First-principles data

## dried amorphous SiO2, with strained, exposed Si and 1.4 free OH per nm², C atom (in C2H5; bonded to 2 H and C, and to Si of the surface) of reacted GaEt3 (split into C4H10Ga (on O) and C2H5 (on Si)), coverage 0.69 per nm²
r2SCAN ΔSCF on r2SCAN+rVV10 geometries results
remark: not checked against measurements; one small patch, and a learned potential made the glass; the surface is metastable, as it has a lower form; other products may be lower
core-level C 1s binding-energy shift (relative to C bonded to 2 H, C and Ga in gaseous GaEt3): 0.84 eV
initial-state part of the C 1s shift (relative to C bonded to 2 H, C and Ga in gaseous GaEt3): 1.14 eV
final-state (screening) part of the C 1s shift (relative to C bonded to 2 H, C and Ga in gaseous GaEt3): -0.30 eV